DFT results

NiTaS5 (Cmcm, No. 63), (041) surface, outermost layer S, subsurface S, NiS (out of NiS2), TaS, S and S and, on the other side, outermost layer S, subsurface S (out of NiS2), TaS and S | r2SCAN+rVV10 | γ_avg: 0.33 J/m² | half the trace of the mean surface stress tensor (tensile positive): 0.2 N/m
Sn3CrSe6 (R3, No. 146), (01-12) surface, outermost layer Se, subsurface Se and Sn | r2SCAN+rVV10 | γ_avg: 0.38 J/m² | half the trace of the mean surface stress tensor (tensile positive): 0.3 N/m